r2SCAN predicts that Sr2BN2Br (R-3m, No. 166) has an energy offset between the first and second valence bands of 0.24 eV. r²SCAN+rVV10 gives (H5O2)2(SeO4) (P-421c) an energy offset between the first and second valence bands of 0.00 eV. r²SCAN+rVV10 gives C4H6O7Sr (P2_1, No. 4) an energy offset between the first and second valence bands of 0.03 eV. r²SCAN+rVV10 gives C8H6F3NO (P-1, No. 2) an energy offset between the first and second valence bands of 0.04 eV. r2SCAN gives KCa2Nb3O10 (P21/m) an energy offset between the first and second valence bands of 0.00 eV. r2SCAN predicts that K4Li2TiGe4O13 (P4nc) has an energy offset between the first and second valence bands of 0.00 eV. r2SCAN gives CsTl2ZnF5 (I4/mcm, No. 140) an energy offset between the first and second valence bands of 0.00 eV. r²SCAN+rVV10 gives Cs2RbAlCl6 (Fm-3m) an energy offset between the first and second valence bands of 0.00 eV. r2SCAN predicts that CuCoHfS4 (Imma, No. 74) has an energy offset between the first and second valence bands of 0.00 eV. r²SCAN+rVV10 gives LiAgCeCl6 (P-31c, No. 163) an energy offset between the first and second valence bands of 0.00 eV. r2SCAN gives CsK2CuO2 (I4/mmm, No. 139) an energy offset between the first and second valence bands of 0.00 eV. r²SCAN+rVV10 gives Cd2ZnTe2Se (Cmc2_1, No. 36) an energy offset between the first and second valence bands of 0.00 eV. r²SCAN+rVV10 gives CsTlSn2F6 (Amm2, No. 38) an energy offset between the first and second valence bands of 0.70 eV. r2SCAN gives Cs3RbV2O7 (C2/m) an energy offset between the first and second valence bands of 0.00 eV. r²SCAN+rVV10 gives NH4CdBr3 (Pnma) an energy offset between the first and second valence bands of 0.00 eV. r2SCAN predicts that TiO(SeO4) (Pnma, No. 62) has an energy offset between the first and second valence bands of 0.00 eV. r²SCAN+rVV10 gives gallium trichloride (C2/m, No. 12) an energy offset between the first and second valence bands of 0.01 eV. r²SCAN+rVV10 predicts that hydronium bisulfate (P2_1/c, No. 14) has an energy offset between the first and second valence bands of 0.00 eV. r²SCAN+rVV10 gives GaGe3Cl7 (C2/m, No. 12) an energy offset between the first and second valence bands of 0.30 eV. r2SCAN predicts that Cs2BaAs2O6 (C2/m) has an energy offset between the first and second valence bands of 0.66 eV. r²SCAN+rVV10 predicts that promethium(III) chloride (P6_3/mmc, No. 194) has an energy offset between the first and second valence bands of 0.50 eV. r2SCAN gives SrBi2HfO6 (R3, No. 146) an energy offset between the first and second valence bands of 0.25 eV. r2SCAN gives Na4PbCl6 (Cmcm) an energy offset between the first and second valence bands of 0.00 eV. r2SCAN predicts that Sr2BiNbO6 (Pn-3) has an energy offset between the first and second valence bands of 0.03 eV. r2SCAN gives RbLi7Si2O8 (C2/m) an energy offset between the first and second valence bands of 0.00 eV. r²SCAN+rVV10 predicts that AcMgGeCl (R-3m, No. 166) has an energy offset between the first and second valence bands of 0.00 eV. r²SCAN+rVV10 predicts that TlAlS2 (C2/c, No. 15) has an energy offset between the first and second valence bands of 0.41 eV. r2SCAN gives CuAuS4 (P2/c, No. 13) an energy offset between the first and second valence bands of 0.00 eV. r²SCAN+rVV10 predicts that C17H16N2O4S (P-1) has an energy offset between the first and second valence bands of 0.12 eV. r²SCAN+rVV10 gives Sn(HF2)F3 (C2/c, No. 15) an energy offset between the first and second valence bands of 0.00 eV. r²SCAN+rVV10 predicts that Tl2TmYSe4 (P2/m, No. 10) has an energy offset between the first and second valence bands of 1.00 eV. r2SCAN gives KN3O4 (P21/c) an energy offset between the first and second valence bands of 0.00 eV.